Calculated properties

Task: estimate the perturbation theory (r²SCAN) result for InAgGeSe₄ (space group I4̄, no. 82).
Answer: ε∞ (AMSET input) 7.9

Task: estimate the perturbation theory (r²SCAN) result for stannite InZn₂CuSe₄.
Answer: ε∞ (AMSET input) 8.0

Task: estimate the perturbation theory (r²SCAN) result for HgZn4S5 (space group R3m).
Answer: ε∞ (AMSET input) 6.0

Q: What does perturbation theory (r²SCAN) give for BiSr₄NTe (space group I4mm, no. 107)?
A: The ε∞ (AMSET input) is 7.2.

Task: estimate the perturbation theory (r²SCAN) result for germanium(II) telluride (GeTe) (space group Pnma, no. 62).
Answer: ε∞ (AMSET input) 16.5

Q: What does perturbation theory (r²SCAN) give for Sr2CeO4 (space group Pbam)?
A: The ε∞ (AMSET input) is 4.1.

Q: What does perturbation theory (r²SCAN) give for GaInZnTe₄ (space group I4̄, no. 82)?
A: The ε∞ (AMSET input) is 8.8.

Task: estimate the perturbation theory (r²SCAN) result for cristobalite-like germanium(IV) selenide (space group I4̄2d, no. 122).
Answer: ε∞ (AMSET input) 6.9

Q: What does perturbation theory (r²SCAN) give for InScS₃ (space group Fddd, no. 70) (temperature: 600, bands: hse06, carriers: holes, doping: 19)?
A: The ε∞ (AMSET input) is 7.1.

Task: estimate the perturbation theory (r²SCAN) result for GaZnAgS₃ (space group Cc, no. 9) (temperature: 300, bands: hse06, carriers: holes, doping: 19).
Answer: ε∞ (AMSET input) 6.1

Task: estimate the perturbation theory (r²SCAN) result for In₂Mg₃Se₆ (space group R3, no. 146).
Answer: ε∞ (AMSET input) 5.3

Q: What does perturbation theory (r²SCAN) give for AlSiCN (space group Pmn2₁, no. 31) (temperature: 600, bands: hse06, carriers: holes, doping: 19)?
A: The ε∞ (AMSET input) is 5.4.

Task: estimate the perturbation theory (r²SCAN) result for lithium strontium orthosilicate (Li₂SrSiO₄) (space group P3₁21, no. 152).
Answer: ε∞ (AMSET input) 2.8

Q: What does perturbation theory (r²SCAN) give for BeHgS₂ (space group I4̄2d, no. 122)?
A: The ε∞ (AMSET input) is 6.7.

Q: What does perturbation theory (r²SCAN) give for Pb2P2S6 (space group P21/c)?
A: The ε∞ (AMSET input) is 7.2.

Q: What does perturbation theory (r²SCAN) give for MgGeP2 (space group I-42d)?
A: The ε∞ (AMSET input) is 8.4.

Q: What does perturbation theory (r²SCAN) give for Pb₂Sb₂Te₄S (space group P3̄m1, no. 164)?
A: The ε∞ (AMSET input) is 25.7.

Task: estimate the perturbation theory (r²SCAN) result for Zn₄TeS₃ (space group Pmn2₁, no. 31).
Answer: ε∞ (AMSET input) 6.0

Task: estimate the perturbation theory (r²SCAN) result for Cu2CdSiSe4 (space group Pmn21).
Answer: ε∞ (AMSET input) 8.1

Q: What does perturbation theory (r²SCAN) give for Ga₂SrN₂ (space group R3̄m, no. 166)?
A: The ε∞ (AMSET input) is 7.6.

Q: What does perturbation theory (r²SCAN) give for HfMgN₂ (space group I4₁/amd, no. 141)?
A: The ε∞ (AMSET input) is 7.4.

Q: What does perturbation theory (r²SCAN) give for LiNbO3-type zinc tin trioxide (space group R3c, no. 161) (temperature: 300, bands: hse06, carriers: electrons, doping: 19)?
A: The ε∞ (AMSET input) is 4.3.

Task: estimate the perturbation theory (r²SCAN) result for Cu2MgSiTe4 (space group I-42m).
Answer: ε∞ (AMSET input) 9.3

Q: What does perturbation theory (r²SCAN) give for Zn₂CdMgTe₄ (space group I4̄, no. 82) (temperature: 900, bands: hse06, carriers: holes, doping: 19)?
A: The ε∞ (AMSET input) is 6.9.

Task: estimate the perturbation theory (r²SCAN) result for Li3N (space group P63/mmc).
Answer: ε∞ (AMSET input) 4.9

Task: estimate the perturbation theory (r²SCAN) result for In2Ga4O9 (space group C2/m) (temperature: 900, bands: hse06, carriers: electrons, doping: 19).
Answer: ε∞ (AMSET input) 3.9

Task: estimate the perturbation theory (r²SCAN) result for Bi3AsSe3 (space group P21/m).
Answer: ε∞ (AMSET input) 20.2

Q: What does perturbation theory (r²SCAN) give for BiSrO₂Cl (space group Cmcm, no. 63)?
A: The ε∞ (AMSET input) is 3.9.

Task: estimate the perturbation theory (r²SCAN) result for AuCdCuSiTe₄ (space group I4̄, no. 82).
Answer: ε∞ (AMSET input) 12.4

Task: estimate the perturbation theory (r²SCAN) result for SnBeK₂Te₄ (space group I4̄2m, no. 121).
Answer: ε∞ (AMSET input) 6.6

Q: What does perturbation theory (r²SCAN) give for barium copper tin sulfide (BaCu₂SnS₄) (space group P3₁21, no. 152)?
A: The ε∞ (AMSET input) is 7.8.

Task: estimate the perturbation theory (r²SCAN) result for Be₂MgSe₃ (space group Cmc2₁, no. 36) (temperature: 900, bands: hse06, carriers: electrons, doping: 19).
Answer: ε∞ (AMSET input) 5.2